Calculated properties

Formula  Symmetry  Case  Method  Result
TiRhP  P31m  neutral Ti-on-Rh antisite, 27-atom cell  SCAN+rVV10  density of states within about 0.4 eV of the Fermi level 0.612 states/eV per atom
HfTiAl4  F-43m  Zn substituting for Al, 1 in 32  DFT-HSE06  density of states within about 0.4 eV of the Fermi level 0.283 states/eV per atom
orthorhombic WMo₂VSe₈  Pmm2  neutral Vac_Se (next to 2 Mo and 1 V), supercell of 24 atoms  DFT-HSE06  density of states within about 0.4 eV of the Fermi level 0.100 states/eV per atom; spin polarisation near the Fermi level -33.25 %; net spin moment of the cell 1.986 μB; largest spin moment on one atom 1.683 μB
orthorhombic MgSc₃Au₂  Pmc2₁  Sn_Mg, 1 of 4 replaced  DFT-HSE06  density of states within about 0.4 eV of the Fermi level 0.427 states/eV per atom
rhombohedral PbRu₂ZrO₆  R3  neutral V_Pb, supercell of 40 atoms  DFT-r2SCAN  density of states within about 0.4 eV of the Fermi level 0.402 states/eV per atom; spin polarisation near the Fermi level -80.30 %; net spin moment of the cell 10 μB; largest spin moment on one atom 0.911 μB
tetragonal LaZnAl₂Si  I4mm  -  M06-SX  density of states within about 0.4 eV of the Fermi level 0.329 states/eV per atom
HfTaS2Se2  C2/m  P substituting for S, 1 in 12  mBEEF  density of states within about 0.4 eV of the Fermi level 0.346 states/eV per atom
cubic Sr₂Ca₆IrPd  Fm-3m  neutral Pdᵢ, supercell of 30 atoms  DFT-HSE06  density of states within about 0.4 eV of the Fermi level 0.577 states/eV per atom
hexagonal Ta₂NbN₃  P6₃/mmc  neutral Oᵢ, supercell of 48 atoms  DFT-PBEsol  density of states within about 0.4 eV of the Fermi level 0.276 states/eV per atom
ScTa2Fe9  C2/m  -  HSEsol  density of states within about 0.4 eV of the Fermi level 0.391 states/eV per atom; spin polarisation near the Fermi level 5.55 %; largest spin moment on one atom 2.800 μB
Ta2NbV3Ge4  Amm2  -  DFT-r2SCAN  density of states within about 0.4 eV of the Fermi level 0.668 states/eV per atom; energy of mixing from TaNb2Ge2 and TaV2Ge2 in the P4/mbm structure 13.94 meV/atom
Mg4IrPdGe2  P-6m2  neutral Pd vacancy, 32-atom cell  SCAN  density of states within about 0.4 eV of the Fermi level 0.223 states/eV per atom
Y5Ge4  C2/m  -  r2SCAN+D3(BJ)-ATM  density of states within about 0.4 eV of the Fermi level 0.539 states/eV per atom
trigonal Al₂C  P-3m1  -  DFT-HSE06  density of states within about 0.4 eV of the Fermi level 0.120 states/eV per atom
V4Co5  I4/mmm  -  DFT-PBEsol  density of states within about 0.4 eV of the Fermi level 1.127 states/eV per atom
hexagonal Ta₃V₂N₅  P-6m2  -  rev-vdW-DF2  density of states within about 0.4 eV of the Fermi level 0.131 states/eV per atom